Calculated properties

Task: estimate the DFT (PBE) result for ScInAlN3 (P3m1).
Answer: mean electron mass 0.54 electron masses

Q: What does rev-vdW-DF2 give for a sheet of BN (Fmm2) (3 layers)?
A: The mean electron mass is 0.43 electron masses.

Q: What does DFT (LDA) give for monoclinic H4CdZnO4 (P2/m)?
A: The mean electron mass is 0.32 electron masses.

Q: What does DFT (LDA) give for triclinic Hf3ZrO4S2Te2 (P1)?
A: The mean electron mass is 0.71 electron masses.

Task: estimate the r2SCAN+D3(BJ) result for a two-dimensional structure of monoclinic Mo2S3Se (Pm) (1 layer thick).
Answer: mean electron mass 0.46 electron masses

Task: estimate the DFT (PBEsol) result for Rb4PdPtCl8 (I4/mmm) (remark: doubtful).
Answer: mean electron mass 1.40 electron masses

Q: What does DFT (r2SCAN) give for monoclinic CuGaW2O8 (C2/c)?
A: The mean electron mass is 1.83 electron masses.

Q: What does rSCAN give for rhombohedral AlInGa2S6 (R3)?
A: The mean electron mass is 0.15 electron masses.

Task: estimate the DFT (PBEsol) result for Al5PAs3Sb (Cm) (remark: doubtful).
Answer: mean electron mass 0.32 electron masses

Task: estimate the DFT (PBE) result for a two-dimensional structure of Al4Ga2Se3S3 (remark: doubtful).
Answer: mean electron mass 0.52 electron masses

Task: estimate the PBE+D4 result for CsRbBrI (I4/mmm).
Answer: mean electron mass 0.30 electron masses

Q: What does r2SCAN+rVV10 give for monoclinic Sn2Pb5GeTe2Se6 (Cm) (remark: doubtful)?
A: The mean electron mass is 0.21 electron masses.

Task: estimate the DFT (PBE) result for rhombohedral CsRbI2 (R-3m).
Answer: mean electron mass 0.35 electron masses

Task: estimate the DFT (PBEsol) result for monoclinic Ti2GeO6 (C2) (remark: doubtful).
Answer: mean electron mass 1.89 electron masses

Task: estimate the DFT (PBEsol) result for orthorhombic Ca2Mg2CdO5 (Immm).
Answer: mean electron mass 0.33 electron masses

Task: estimate the revPBE+D3(BJ)+SOC result for a two-dimensional structure of rhombohedral PbSiCS (R3m) (2 ML) (remark: doubtful: the differences between the cells may be largely numerical noise or rounding).
Answer: mean electron mass 0.24 electron masses

Task: estimate the AM05 result for rhombohedral LaScBiAlO6 (R3).
Answer: mean electron mass 1.09 electron masses

Q: What does DFT (r2SCAN) give for orthorhombic YSc2AlN4 (Pmm2) (remark: doubtful)?
A: The mean electron mass is 0.27 electron masses.

Task: estimate the GFN1-xTB (tight binding) result for monoclinic PbSi5C6 (Cm).
Answer: mean electron mass 0.41 electron masses

Task: estimate the DFT (LDA) result for monoclinic YTaBr8 (P2).
Answer: mean electron mass 1.51 electron masses

Task: estimate the DFT (r2SCAN) result for trigonal Ba5Ta2Nb2O15 (P-3m1).
Answer: mean electron mass 0.90 electron masses

Task: estimate the optB88-vdW result for a two-dimensional structure of monoclinic HfSSe (P21/m) (1 layer thick) (remark: doubtful: the result may have an error that comes from the set-up or the analysis).
Answer: mean electron mass 0.40 electron masses

Task: estimate the RPBE+D3 result for triclinic CaCdZn2Br8 (P-1).
Answer: mean electron mass 0.35 electron masses

Task: estimate the PBE+D3(BJ) result for a sheet of PbHgTe2 (R3m) (1 layer).
Answer: mean electron mass 0.07 electron masses

Task: estimate the PBE+D3(BJ) result for a two-dimensional structure of rhombohedral BiScSTe2 (R3m) (1 layer thick).
Answer: mean electron mass 0.15 electron masses

Task: estimate the DFT (PBEsol) result for triclinic YScTa2O8 (P1).
Answer: mean electron mass 2.03 electron masses

Task: estimate the DFT (PBE) result for trigonal Mg3Cd3Zn6Se11S (P31m).
Answer: mean electron mass 0.11 electron masses

Q: What does r2SCAN+D3(BJ) give for monoclinic Sn3GeSe8 (P2/m) (remark: doubtful)?
A: The mean electron mass is 0.37 electron masses.

Task: estimate the DFT (r2SCAN) result for cubic Ta4Fe4BiSb3 (P-43m).
Answer: mean electron mass 0.36 electron masses

Q: What does DFT (r2SCAN) give for Cd2Mg3ZnO6 (P1)?
A: The mean electron mass is 0.28 electron masses.

Q: What does DFT (PBE) give for monoclinic Zn3CdS2Se2 (Pm)?
A: The mean electron mass is 0.11 electron masses.

Q: What does DFT (PBE) give for Y4P2S3 (P-43m)?
A: The mean electron mass is 0.19 electron masses.